First-principles data

- SiH3SiH2 on the hfac-covered Ir(211) surface (1.6 hfac nm⁻²), 1.82 nm² cell, hfac: hexafluoroacetylacetonate: r²SCAN+rVV10//rev-vdW-DF2 (remark: the same calculation in rev-vdW-DF2 missed its lab check on clean surfaces; a bond is so stretched that an adsorbate may be little more than its pieces) E_f (vs. SiH4(g), H2(g)) -2.51 eV